Computed values

At the r2SCAN level, PdIrV2 (space group Pmmn) shows a V-site Vzz of 2.03 ×10²¹ V/m², a η of the EFG at V of 0.82, a V quadrupolar coupling magnitude of 2.55 MHz, a max. NQR freq. (V) of 0.507 MHz, a Pd-site Vzz of 2.50 ×10²¹ V/m² and a η of the EFG at Pd of 0.50.